Simulation summary

diamond-cubic germanium, Geᵢ, at the measured lattice, charge 0, atom: Ge with 5 Ge at 2.44 to 2.62 Å, bonded to the defect's own Ge / DFT-r2SCAN / net Bader charge on Ge in the ground state -0.07 e / Ge Bader charge variation ΔQ with respect to the perfect lattice -0.07 e